Simulation summary

r²SCAN gives Ca4MgRh [C2/c] a hyperbolic window width of 0.00 eV and an average interband ε₂ between 800 and 2500 nm of 33. r²SCAN predicts that monoclinic Ca2MgNi2 [C2/c] has a hyperbolic window width of 0.00 eV and an average interband ε₂ between 800 and 2500 nm of 39. r²SCAN predicts that Sc3PdAl12 [P4/mmm] has a hyperbolic window width of 0.00 eV and an average interband ε₂ between 800 and 2500 nm of 41. r²SCAN predicts that tetragonal Nb3S [I-42m] has a hyperbolic window width of 0.00 eV and an average interband ε₂ between 800 and 2500 nm of 59. r²SCAN gives monoclinic Ag8In2Sn [C2/m] a hyperbolic window width of 0.00 eV and an average interband ε₂ between 800 and 2500 nm of 36. r²SCAN gives hexagonal UFe3B2 [P6/mmm] a hyperbolic window width of 0.00 eV and an average interband ε₂ between 800 and 2500 nm of 37. r²SCAN predicts that orthorhombic Ca2Zn5Al [Cmcm] has a hyperbolic window width of 0.00 eV and an average interband ε₂ between 800 and 2500 nm of 50. r²SCAN gives hexagonal La2Pt3Zn6 [P-62m] a hyperbolic window width of 0.00 eV and an average interband ε₂ between 800 and 2500 nm of 51. r²SCAN gives hexagonal YAuZn4 [P-6m2] a hyperbolic window width of 0.00 eV and an average interband ε₂ between 800 and 2500 nm of 40. r²SCAN gives hexagonal Zr4AsN2S [P-6m2] a hyperbolic window width of 0.00 eV and an average interband ε₂ between 800 and 2500 nm of 24. r²SCAN gives orthorhombic CoNi2B [Cmcm] a hyperbolic window width of 0.00 eV and an average interband ε₂ between 800 and 2500 nm of 42. r²SCAN predicts that Zn3Al5 [P4/mmm] has a hyperbolic window width of 0.00 eV and an average interband ε₂ between 800 and 2500 nm of 65.